Simulation summary

1. cubic ReYbBa2O6 in Fm-3m: r2SCAN meta-GGA modulus of the oxygen nuclear quadrupole coupling e²Qq/h 2.00 MHz, maximum oxygen nuclear quadrupole resonance (NQR) frequency 0.601 MHz
2. orthorhombic GaCu2PdSr in Imm2: r2SCAN meta-GGA modulus of the palladium nuclear quadrupole coupling e²Qq/h 94.3 MHz, maximum palladium nuclear quadrupole resonance (NQR) frequency 26.4 MHz, zz component of the Ga electric-field-gradient tensor in its principal axis system -2.44 ×10²¹ V/m², asymmetry parameter of the electric field gradient at Ga 0.57, modulus of the gallium nuclear quadrupole coupling e²Qq/h 10.1 MHz, maximum gallium nuclear quadrupole resonance (NQR) frequency 5.32 MHz
3. orthorhombic InRb2CsAs2 in Ibam: r2SCAN+rVV10 modulus of the rubidium nuclear quadrupole coupling e²Qq/h 21.9 MHz, maximum rubidium nuclear quadrupole resonance (NQR) frequency 11.5 MHz, zz component of the In electric-field-gradient tensor in its principal axis system -1.03 ×10²¹ V/m², asymmetry parameter of the electric field gradient at In 0.89, modulus of the indium nuclear quadrupole coupling e²Qq/h 19.3 MHz, maximum indium nuclear quadrupole resonance (NQR) frequency 3.00 MHz
4. orthorhombic BiInTi6 in Amm2: r2SCAN meta-GGA modulus of the bismuth nuclear quadrupole coupling e²Qq/h 72.9 MHz, maximum bismuth nuclear quadrupole resonance (NQR) frequency 12.2 MHz
5. orthorhombic ULiRbTe3 in Cmcm: r2SCAN+rVV10 modulus of the lithium nuclear quadrupole coupling e²Qq/h 0.033 MHz, maximum lithium nuclear quadrupole resonance (NQR) frequency 0.019 MHz
6. tetragonal InAu4Sr2Si3 in P-4m2: r2SCAN meta-GGA modulus of the indium nuclear quadrupole coupling e²Qq/h 180 MHz, maximum indium nuclear quadrupole resonance (NQR) frequency 30.0 MHz
7. hexagonal ZnCuLa in P-62m: r2SCAN meta-GGA modulus of the zinc nuclear quadrupole coupling e²Qq/h 3.27 MHz, maximum zinc nuclear quadrupole resonance (NQR) frequency 0.970 MHz
8. Sr2NAt in R-3m: r2SCAN+rVV10 modulus of the nitrogen nuclear quadrupole coupling e²Qq/h 0.475 MHz, maximum nitrogen nuclear quadrupole resonance (NQR) frequency 0.356 MHz, zz component of the At electric-field-gradient tensor in its principal axis system 45.2 ×10²¹ V/m², asymmetry parameter of the electric field gradient at At 0.00
9. tetragonal Al4Au3PdLa2 in P-4m2: r2SCAN meta-GGA modulus of the palladium nuclear quadrupole coupling e²Qq/h 31.9 MHz, maximum palladium nuclear quadrupole resonance (NQR) frequency 9.56 MHz
10. orthorhombic PdHfSi in Pnma: r2SCAN meta-GGA modulus of the palladium nuclear quadrupole coupling e²Qq/h 32.8 MHz, maximum palladium nuclear quadrupole resonance (NQR) frequency 9.63 MHz, zz component of the Si electric-field-gradient tensor in its principal axis system 2.00 ×10²¹ V/m², asymmetry parameter of the electric field gradient at Si 0.14
11. tetragonal Sn3CuPd4Sr2 in P-4m2: r2SCAN meta-GGA modulus of the copper nuclear quadrupole coupling e²Qq/h 9.04 MHz, maximum copper nuclear quadrupole resonance (NQR) frequency 4.52 MHz
12. rhombohedral CsBrF6 (cesium hexafluorobromate(V)) in R-3: r2SCAN meta-GGA modulus of the bromine nuclear quadrupole coupling e²Qq/h 3.15 MHz, maximum bromine nuclear quadrupole resonance (NQR) frequency 1.57 MHz, zz component of the F electric-field-gradient tensor in its principal axis system 20.2 ×10²¹ V/m², asymmetry parameter of the electric field gradient at F 0.04